DFT results

Q: What does PBEsol on HSE06 geometries give for F incorporated on the N sublattice next to Mn incorporated on the Ga sublattice (F_{N}–Mn_{Ga}) in hexagonal gallium mononitride (charge -1, spin 5/2, about C1 symmetry, nucleus: Ga with 3 N at 2.00 to 2.06 Å, 3.08 Å from the atom with the most spin) (remark: the isotropic part lacks core polarization)?
A: The ⁶⁹Ga isotropic hyperfine coupling is 1.51 MHz and the axial hyperfine coupling constant b of ⁶⁹Ga (with A∥ = a + 2b) is 0.59 MHz.